The (101) surface of Sr3Fe2O7 (I4/mmm) (ending in O over FeO, O and Sr and, on the other side, ending in FeO over O and Sr) was studied in r2SCAN meta-GGA, where its average surface formation energy equals 1.16 J/m² and its azimuthally averaged mean surface stress (tensile > 0) equals 1.1 N/m.